Simulation summary

Within HSE06 ΔSCF on r2SCAN geometries, an In atom (neighbours O at 2.08, 2.08, 2.12, 2.24, 2.28 and 2.39 Å; nearest metal Ga at 3.01 Å) in low-density amorphous InGaZnO$_{4}$ (4.75 g/cm³) (defect-free, quenched sample 2) (remark: not checked against measurements; a learned potential made the glass) is found to have an In 3d core-level binding energy shift relative to the In average in the defect-free film of -0.54 eV.